First-principles data

Within r2SCAN+U, perovskite yttrium chromite (remark: with a line 97% as strong at 406 cm⁻¹) is found to have a position of the strongest IR band of 466 1/cm.

Within r2SCAN+rVV10, orthorhombic BaIBr (barium bromoiodide) [Pnma] is found to have a theoretical density of 5.16 g cm⁻³, a decomposition energy ΔEd (compound minus competing phases) of -46 meV per atom and an atomization energy per atom of 4.09 eV atom⁻¹. Experiment gives BaIBr (Pnma) a density of 5.2 g/cm³ (single crystal, Eu-doped).